Computed values

formula; case; method; remark; result
amorphous Si3N4 with 4.3 NH2 and 4.3 NH per 100 Å² of surface; "reaction N-H* + HfCp(NMe2)3 → N-Hf(C5H5)(NMe2)2* + HNMe2 (HfCp(NMe2)3 = (cyclopentadienyl)tris(dimethylamido)hafnium) at a full inhibitor layer of 1,2,4-triazole (bound by triazole + NH2* → C2H2N3* + NH3; 3.4 per nm²), less one molecule per cell,, in-plane cell area 1.16 nm²"; r²SCAN+rVV10; "an unconfirmed saddle; one patch of a glass that a learned potential made; the slab has a lower form"; "q_Bader of the reacting H atom at the transition state 0.40 e; q_Bader of the reacting Hf atom at the transition state 2.35 e"
amorphous SiO2 surface with an OH density of 4.1 nm⁻²; reaction O-H* + Si(OEt)4 → O-Si(OEt)3* + EtOH (first ligand exchange), in-plane supercell area 1.45 nm²; r²SCAN+rVV10; one patch of a glass that a learned potential made; "Bader charge of reacting H (TS) 0.64 e; Bader charge of reacting Si (TS) 3.32 e"
hydroxylated m-HfO2(-111) with 2.3 terminal and 2.3 bridging OH groups per nm²; reaction O-H* + AlEt3 → O-AlEt2* + C2H6 (first ligand exchange), in-plane supercell area 1.31 nm²; r²SCAN+rVV10; other bonds change too; "Bader charge of reacting H (TS) 0.49 e; Bader charge of reacting Al (TS) 2.43 e; Bader charge of reacting C (TS) -0.64 e"